First-principles data

When V2O3 (space group P2/c) is calculated with a learned potential, on slabs that it relaxed and DFT didn't, the mean surface energy γ of the equilibrium morphology (slabs relaxed by ML force field, not by DFT) is 1.26 J m-2, the Wulff area fraction of the main facet family from slabs relaxed with a machine-learning potential but not with DFT is 44 %, the flatness of the Wulff construction from slabs optimized with a machine-learned interatomic potential and not with DFT is 1.57, the Wulff shape elongation (MLIP-relaxed slabs, no DFT relaxation) is 1.07 and the Wulff shape sphericity (MLIP-relaxed slabs, no DFT relaxation) is 0.85.